First-principles data

With r2SCAN on r2SCAN+rVV10 geometries, we obtain for a surface O atom (bonded to Si, and to Mo of the adsorbate; 0.5 Å below the adsorbate-free surface's top heavy atom; one of 2 alike) beside the adsorbed product of the step O-H* + (O)2MoCl3* → (O)3MoCl2* + HCl (earlier: MoCl5 binds at O-H and loses Cl as HCl, then the grafted group loses Cl as HCl to another O-H) on a-SiO2 with OH coverage of 4.1 nm⁻² (surface coverage 0.69 nm⁻²) (remark: one small patch, and a learned potential made the glass; the surface is metastable, as it has a lower form; the product may have lower forms) a Bader charge of O (ground state) of -1.23 e, a Bader charge of O (with the core hole, counting its charge) of -0.76 e and a range of the initial-state O 1s shifts over the like atoms (highest less lowest) of 0.47 eV.
With r2SCAN on r2SCAN+rVV10 geometries, we obtain for a surface Hf atom (bonded to 6 O, and to Cl of the adsorbate; 1.1 Å below the adsorbate-free surface's top heavy atom) beside intact adsorbed ZrCl4 on bare monoclinic HfO2(001) (coverage 0.95 per nm²) (remark: the surface is metastable, as it has a lower form; partly dissociated, with a bond stretched by over 18%; a bond of the surface opens) a Bader charge of Hf (ground state) of 2.63 e and a Bader charge of Hf (with the core hole, counting its charge) of 2.76 e.